DFT results

compound & symmetry & case & functional & remark & surface energy per unit area [J/m²] \\
\hline
orthorhombic Ti$_{2}$N$_{2}$O(010) surface & Cmc2$_{1}$, No. 36 & film thickness 9.1 Å & PW91 & doubtful: it includes the strain energy of another functional's geometry & 1.41 \\
orthorhombic PtNiZn$_{2}$(110) surface & Pmmm, No. 47 & film thickness 6.4 Å & GGA-PBEsol & - & 1.63 \\
trigonal ordered Mg$_{0.25}$Zn$_{0.75}$S$_{0.5}$Se$_{0.5}$(11$\bar{2}$0) surface & P3m1, No. 156 & film thickness 4.0 Å & PBEsol+D3 & doubtful: it includes the strain energy of another functional's geometry & 0.60 \\
orthorhombic ordered Ta$_{0.5}$Nb$_{0.5}$As$_{0.5}$P$_{0.5}$(010) surface & Imm2, No. 44 & film thickness 6.8 Å & SevenNet-0 (machine-learned potential) & - & 1.85 \\
monoclinic Na$_{2}$BiSbO$_{4}$(100) surface & C2, No. 5 & film thickness 14.7 Å & MACE-MPA-0 (machine-learned potential) & - & 0.45 \\
monoclinic SnSi$_{2}$N$_{4}$(010) surface & P2$_{1}$/m, No. 11 & film thickness 7.6 Å & PET-OMAD-S (machine-learned potential) & - & 1.99 \\
orthorhombic Fe$_{2}$PtNi(110) surface & Pmmm, No. 47 & film thickness 8.5 Å & WC & doubtful: it includes the strain energy of another functional's geometry & 2.40 \\
orthorhombic ordered In$_{0.8}$Al$_{0.2}$Sb(100) surface & Imm2, No. 44 & film thickness 9.1 Å & GGA-PBE & doubtful: it includes the strain energy of another functional's geometry & 0.40 \\
orthorhombic TiTaSi$_{4}$(110) surface & F222, No. 22 & film thickness 6.3 Å & PET-MAD-S 1.6 (machine-learned potential) & - & 2.65 \\
PdNiSi2 & Pmc21 & (010) surface, 5.8 Å film & PET-OMat-S (machine-learned potential) & - & 1.54 \\
orthorhombic ordered In$_{0.2}$Ga$_{0.8}$As(100) surface & Imm2, No. 44 & film thickness 6.2 Å & WC & doubtful: it includes the strain energy of another functional's geometry & 0.70 \\
tetragonal TiWAgCu$_{2}$(110) surface & I4mm, No. 107 & film thickness 5.7 Å & r²SCAN & - & 2.02 \\
HfZrO4 & Pmmn & (010) surface, 7.1 Å film & LDA & doubtful: it includes the strain energy of another functional's geometry & 1.62 \\
monoclinic ordered PbS$_{0.4}$Se$_{0.6}$(110) surface & C2/m, No. 12 & film thickness 16.4 Å & PET-OMAD-S (machine-learned potential) & - & 0.41 \\
orthorhombic ordered W$_{0.5}$Mo$_{1.5}$N(100) surface & Imm2, No. 44 & film thickness 6.3 Å & GGA-PBEsol & doubtful: it includes the strain energy of another functional's geometry & 2.45 \\
TiAl3-type TaPd$_{3}$(100) surface & - & film thickness 3.9 Å & EAM (force field) & - & 1.69 \\
orthorhombic TiSi(100) surface & Cmmm, No. 65 & film thickness 5.4 Å & GGA-PBEsol & doubtful: it includes the strain energy of another functional's geometry & 1.79 \\
trigonal ordered Ba$_{0.5}$Ca$_{0.5}$Ga$_{2}$P$_{2}$(11$\bar{2}$0) surface & P$\bar{3}$m1, No. 164 & film thickness 3.9 Å & MACE-MPA-0 (machine-learned potential) & - & 0.53 \\
orthorhombic SrCl$_{2}$(100) surface & Pnnm, No. 58 & film thickness 13.2 Å & GGA-PBEsol & - & 0.26 \\
trigonal ordered Mg$_{0.25}$Hg$_{0.25}$Zn$_{0.5}$O(11$\bar{2}$0) surface & P3m1, No. 156 & film thickness 5.0 Å & r²SCAN & doubtful: it includes the strain energy of another functional's geometry & 0.89 \\
orthorhombic TiMoCo(010) surface & Ima2, No. 46 & film thickness 11.7 Å & r²SCAN & doubtful: it includes the strain energy of another functional's geometry & 2.81 \\
orthorhombic TiNbO$_{4}$(010) surface & Cmmm, No. 65 & film thickness 13.4 Å & PET-MAD-S 1.6 (machine-learned potential) & - & 0.56 \\
InF3 & R-3c & (11-20) surface, 8.1 Å film & r²SCAN+D4 & doubtful: it includes the strain energy of another functional's geometry & 0.91 \\
monoclinic Fe$_{4}$Ni(100) surface & C2/m, No. 12 & film thickness 5.7 Å & GGA-PBEsol & - & 3.19 \\